Calculated properties

r²SCAN+rVV10 gives the band of the twist of SiH2 bonded to two Ge (one mode per cell) at the reacting site before the step SiH2* → SiH* + H* (bridging neighbouring atoms of two dimers in one row (Ge and Ge)) on otherwise clean Si(001)-(2×1) surface (2.4 nm² cell) a harm. freq. of 576 cm⁻¹ and a vibrational wavenumber in the harmonic approximation with hydrogen exchanged for deuterium of 410 cm⁻¹. DFT-PBEsol predicts that the band of the bend of OH bonded to Hf (2 modes per cell) at the reacting site before the step Hf-O-H* + Zr(NMe2)4 → Hf-O-Zr(NMe2)3* + HNMe2 (earlier: HfCl4 binds at O-H and loses Cl as HCl, then H2O replaces the grafted group's Cl with OH, releasing HCl (three times)) on SiO2(101) (α-cristobalite, 4.9 single silanols/nm²) (1.6 nm² cell) (remark: such values missed their lab check in r2SCAN+rVV10; less sure, as it couples to atoms that were held) has a mean harmonic wavenumber weighted by IR intensity of 647 cm⁻¹. DFT-PBEsol gives the band of the C-H stretch of CH3 bonded to N (the highest in wavenumber of 3 such; 2 modes per cell) at the reacting site after the step SiMe3* → SiMe2* + Me* (earlier: SiMe3(NMe2) dissociates at its bond to NMe2) on pristine Ru(0001) slab (1.0 nm² cell) (remark: such values missed their lab check in r2SCAN+rVV10; the product may have lower forms) a mean harmonic wavenumber weighted by IR intensity of 2901 cm⁻¹. rev-vdW-DF2 predicts that the band of the scissor of NH2 bonded to Ga (one mode per cell) at the reacting site after the step N-H* + SiMe3(NMe2) → N-SiMe3* + HNMe2 on GaN(10-10) with NH2 and H coadsorbed one per site on all first-layer Ga and N atoms respectively (1.0 nm² cell) (remark: the product may have lower forms) has a harm. freq. of 1531 cm⁻¹. DFT-PBEsol gives the band of the O-H stretch of hydrogen-bonded OH bonded to two Al (the 3rd highest in wavenumber of 4 such; one mode per cell) at the reacting site after the step O-H* + (O)2HfCl2* → (O)3HfCl* + HCl (earlier: HfCl4 binds at O-H and loses Cl as HCl, then the grafted group loses Cl as HCl to another O-H) on hydroxylated (0001) surface of α-Al2O3 at a bridging OH coverage of 15.3 nm⁻² (1.4 nm² cell) (remark: such values missed their lab check in r2SCAN+rVV10; the product may have lower forms) a harm. freq. of 3519 cm⁻¹. r²SCAN+rVV10 gives a gain peak (mostly the symmetric stretch of H bonded to B and Ge) in the infrared difference spectrum (after less before, reacting groups only, field normal to the surface, 20 cm-1 line width) of the step B2H6(g) → BH3* + BH3(g) (at the two atoms of one dimer (bare Ge and bare Ge)) on otherwise H-covered Ge(001)-2×1 (2.6 nm² cell) (remark: the product may have lower forms) a harm. freq. of 1537 cm⁻¹. DFT-PBEsol predicts that the band of the Si-O stretch of O bonded to Ga and Si (mixed with the Ga-O stretch of O bonded to Ga and Si; one mode per cell) at the reacting site before the step O-SiH3* + H2O → O-SiH2(OH)* + H2 (earlier: SiH3(NiPr2) binds at O-H and loses NiPr2 as HNiPr2) on a-InGaZnO4 with 6.9 surface OH sites per nm² (1.2 nm² cell) (remark: such values missed their lab check in r2SCAN+rVV10; one small patch, and a learned potential made the glass) has a harm. freq. of 978 cm⁻¹. DFT-PBEsol gives the band of the antisymmetric deformation of CH3 bonded to N (12 modes per cell) at the reacting site after the step O-H* + Hf(NMe2)4 → O-Hf(NMe2)3* + HNMe2 on hydroxylated MgO(111), with 13.1 bridging OH per nm² (0.9 nm² cell) (remark: such values missed their lab check in r2SCAN+rVV10; the product may have lower forms) a mean harmonic wavenumber weighted by IR intensity of 1410 cm⁻¹. r²SCAN+rVV10 predicts that the band of the C-H stretch of CH3 bonded to N (the lower in wavenumber of 2 such; 2 modes per cell) at the reacting site before the step NMe2* → MeN=CH2* + H* (earlier: NMe2 is adsorbed alone) on pristine Mo(110) slab (1.1 nm² cell) (remark: such values missed their lab check in r2SCAN+rVV10) has a mean harmonic wavenumber weighted by IR intensity of 2866 cm⁻¹, a Morse estimate of the anharmonic vibrational wave number of 2713 cm⁻¹ and a vibrational wavenumber in the harmonic approximation with hydrogen exchanged for deuterium of 2073 cm⁻¹. RPBE at r²SCAN's lattice predicts that Hf-site Ta paired with a H interstitial defect (Ta_Hf–H_i) in HfO2 [#29] (charge -2, C1 symmetry, local vibrational mode: the 2nd highest of 3) has a harm. freq. of 1307 cm⁻¹. rev-vdW-DF2 predicts that the band of the Hf-N stretch of N bonded to two C and Hf (mixed with the rock of CH3 bonded to N; 2 modes per cell) at the reacting site after the step N-H* + Hf(NMe2)4 → N-Hf(NMe2)3* + HNMe2 on β-Si3N4(10-10) with 4.5 NH2 and 4.5 NH per nm² (1.3 nm² cell) (remark: such values missed their lab check in r2SCAN+rVV10; the product may have lower forms; less sure, as it couples to atoms that were held) has a mean harmonic wavenumber weighted by IR intensity of 512 cm⁻¹. DFT-r2SCAN predicts that Al-site B paired with the N self-interstitial (B_Al–N_i) in AlN (charge -1, Cs symmetry, local vibrational mode: the 2nd highest of 3) has a harm. freq. of 983 cm⁻¹, a harmonic wavenumber ν̃ after ¹¹B → ¹⁰B isotope substitution of the defect boron atom of 992 cm⁻¹, a harmonic vibrational frequency with the defect's ¹⁴N replaced by ¹⁵N of 975 cm⁻¹ and a harmonic LVM frequency (¹⁵N instead of ¹⁴N on one atom 1.49 Å away from the defect nitrogen) of 970 cm⁻¹.